First-principles data

Calculations on tetragonal MoNiAu2 [P4mm] with PET-OMat-S (machine-learned potential) (remark: without LO-TO splitting) yield a highest optical phonon frequency at Γ of 237 1/cm. With BEEF-vdW, we obtain for Ti3STe5 [P3m1] a volume of 27.5 Å^3/atom. With HLE17, we obtain for monoclinic W3MoS4O4 [Pm] an electron effective mass m* of 0.71 m₀. With r2SCAN meta-GGA, we obtain for tetragonal SrCa2Zn [P4mm] (remark: doubtful) a bulk resistivity at room temperature of 23.6 micro-ohm cm. Calculations on monoclinic Ca4CuAu3Ga2 [Cm] with r2SCAN meta-GGA yield a ΔHf of -0.64 eV/atom. Calculations on monoclinic Ba2N2Te [C2/m] with rev-vdW-DF2 yield a ΔHf of -1.10 eV/atom. With DFT (PBEsol), we obtain for tetragonal YPt3P [P4mm] (biaxial ε∥ = -1%, (001) plane) a volume of 16.8 Å^3/atom. With HSE06 hybrid DFT, we obtain for cubic Ni7Hg [Fm-3m] a N(E) within ~0.2 eV of EF of 0.280 states/eV per atom, a spin polarization around the Fermi energy of -6.99 % and a maximum spin magnetic moment on a single atom of 1.027 μ_B.